First-principles data

| Compound | Case | Theory | Remark | Isotropic ⁴⁵Sc hyperfine coupling constant A_iso [MHz] | b(⁴⁵Sc) (where A∥ = a + 2b) [MHz] |
|---|---|---|---|---|---|
| Si | Sc_Si, charge 0, spin 1/2, about Cs symmetry, nucleus: Sc with 4 Si at 2.61 to 2.67 Å, part of the defect, 2.67 Å from the atom with the most spin | PBEsol on HSE06 geometries | transition-metal guests' couplings missed their lab check; sensitive to the k-mesh; rough, as it's sensitive to the k-mesh | 5.53 | 13.2 |
| bixbyite In2O3 | Sc_In, charge +1, spin 1/2, on the In site with 6 O at a mean 2.19 Å, about C1 symmetry, nucleus: Sc with 6 O at 2.06 to 2.21 Å, part of the defect, 2.19 Å from the atom with the most spin | PBEsol on HSE06 geometries | transition-metal guests' couplings missed their lab check | -9.92 | -0.28 |